* titanium tin fluoride TiSnF$_{8}$, 2D form, -1% in-plane biaxial strain: HSEsol calculated E$_{g}$ 6.05 eV
* In3GaSbP3 (space group R3m), -0.5% biaxial strain in the (0001) plane: PET-OMAD-S (machine-learned potential) mean atomic volume 25.9 Å³ per atom
* B2 CsCl: optB88-vdW (remark: doubtful) hole conductivity effective mass (directional harmonic mean) 1.382 m_e
* AlBN$_{2}$ (space group P$\bar{6}$m2): LDA (VWN) calculated E$_{g}$ 2.26 eV
* NaCl-type AlAs: LDA+SOC (remark: doubtful: it includes the strain energy of another functional's geometry) ΔE$_{f}$ -0.26 eV/atom [observed: AlAs (F-43m): formation enthalpy -116.3 kJ/mol, or -0.6027 eV/atom (298.15 K)]
* NiCuAl$_{6}$ intermetallic (space group P$\bar{6}$m2), at 12 gigapascals: DFT-LDA volumetric strain -9.049 %
* zirconium manganese cobalt selenide Zr$_{2}$MnCoSe$_{2}$ (space group R3m), (0001) plane strained biaxially by -2%: DFT (PBE) ε$_{⊥}$ (normal to the (0001) plane) 2.132 %
* FeOCl-type ZrNCl: PBE+D3(BJ) static k value 17.6
* InAlO3 (space group R32): DFT (PBEsol) mean atomic volume 10.6 Å³ per atom
* cadmium mercury telluride Cd$_{6}$HgTe$_{7}$ (space group R3m): PBE+D3 (remark: doubtful: the gap is so narrow that the bands may be inverted) m$_{e}$* 0.03 m_e
* indium gallium aluminum sulfide In$_{2}$GaAlS$_{6}$ (space group Cm), (010) plane strained biaxially by +3%: PBE+D3(BJ) calculated lowest direct band-gap energy E$_{dir}$ 1.589 eV
* β-H$_{2}$CoO$_{2}$: rev-vdW-DF2 magnetic moment 0.60 Bohr magnetons per atom
* W$_{3}$TeO$_{12}$ (space group Cm), at 5 gigapascals: r2SCAN meta-GGA mean atomic volume 13.4 Å³ per atom
* TaWCB (space group P$\bar{6}$m2): PET-OMAD-S (machine-learned potential) bulk modulus B 242 GPa
* Ba$_{2}$AsNbO$_{6}$ (space group P4/mmm): DFT (PBEsol) (remark: doubtful) electronic DOS in a window of about ±0.2 eV centered on the Fermi energy 0.070 states/eV per atom
* AuScO2 (space group P63/mmc), -1.5% biaxial strain in the (0001) plane: DFT (PBEsol) mean atomic volume 13.3 Å³ per atom
* copper tin oxide CuSnO$_{2}$ (space group P4mm), -3% [100] uniaxial strain, lateral dimensions fixed: LDA+SOC electronic DOS in a window of about ±0.2 eV centered on the Fermi energy 0.401 states/eV per atom, Fermi-surface average of v$_{F}$ 3.601 10⁵ m/s
* Cd3S2Se (space group P3m1), -3% biaxial strain in the (0001) plane, other dimensions held: r2SCAN meta-GGA calculated E$_{g}$ 1.13 eV
* Ga$_{3}$PAs$_{2}$ (space group P3m1), in the Al$_{3}$PAs$_{2}$ lattice: DFT-LDA calculated E$_{g}$ 0.67 eV
* Co$_{3}$Ge$_{2}$Se$_{2}$ (space group R$\bar{3}$m): DFT (PBEsol) ΔE$_{f}$ -0.17 eV/atom
* RuNi intermetallic (space group R$\bar{3}$m), (0001) plane strained biaxially by -0.8%: PW91 electronic DOS in a window of about ±0.2 eV centered on the Fermi energy 1.404 states/eV per atom, Fermi-surface average of v$_{F}$ 3.508 10⁵ m/s, E(ε) − E(0) 3.020 meV per atom, mean in-plane stress σ$_{∥}$ (positive = tensile) -5.094 GPa
* Ir$_{5}$CoAl$_{6}$ intermetallic (space group Cmmm): DFT (PBE) electronic DOS in a window of about ±0.4 eV centered on the Fermi energy 0.252 states/eV per atom, spin polarisation near the Fermi level 25.30 %, maximum site-projected spin moment 0.658 Bohr magnetons
* Ge$_{3}$Si$_{8}$C (space group Cm), -4.5% [100] uniaxial strain: r2SCAN meta-GGA electronic DOS in a window of about ±0.4 eV centered on the Fermi energy 0.068 states/eV per atom, E(ε) − E(0) 11.15 meV per atom, longitudinal stress in uniaxial tension (+) or compression (−) -3.772 GPa
* aluminum gallium nitride AlGa$_{2}$N$_{3}$ (space group Imm2), (001) plane strained biaxially by +1.5%: DFT (PBEsol) (remark: without LO-TO splitting) top zone-centre optical mode 683 cm⁻¹
* FeCo$_{9}$ intermetallic (space group Amm2): EAM (force field) bulk modulus B 182 GPa
* Hf2ZrSiO8 (space group I-4m2), +0.75% biaxial strain in the (001) plane: r2SCAN meta-GGA hole conductivity effective mass (directional harmonic mean) 2.951 m_e, E(ε) − E(0) 1.347 meV per atom, mean in-plane stress σ$_{∥}$ (positive = tensile) 2.781 GPa
* tungsten molybdenum oxide WMoO$_{6}$ (space group P4/nmm), (001) plane strained biaxially by -1%: r2SCAN meta-GGA ε$_{⊥}$ (normal to the (001) plane) 1.202 %
* HfSSe (space group P3m1), +2% [11$\bar{2}$0] uniaxial strain, lateral dimensions fixed: PET-OMAD-S+D3(BJ) (machine-learned potential) (remark: without LO-TO splitting) top zone-centre optical mode 301 cm⁻¹
* Sn$_{2}$Si$_{6}$C$_{7}$Ge (space group P3m1), (0001) plane strained biaxially by -2%: DFT (PBEsol) calculated E$_{g}$ 0.00 eV
* manganese platinum oxide MnPt$_{3}$O$_{8}$ (space group C2/m), (001) plane strained biaxially by +0.75%: MACE-MPA-0 (machine-learned potential) E(ε) − E(0) 0.728 meV per atom, mean in-plane stress σ$_{∥}$ (positive = tensile) 1.355 GPa
* Cd$_{2}$Zn$_{3}$S$_{3}$Te$_{2}$ (space group R3m), (11$\bar{2}$0) biaxial strain, ε$_{∥}$ = +1%, ε$_{⊥}$ = 0: CHGNet 0.3.0+D3(BJ) (machine-learned potential) E(ε) − E(0) 1.646 meV per atom, mean in-plane stress σ$_{∥}$ (positive = tensile) 1.023 GPa
* strontium molybdenum oxide Sr$_{3}$Mo$_{2}$O$_{9}$ (space group R$\bar{3}$c): HSE06@PBE calculated E$_{g}$ 4.57 eV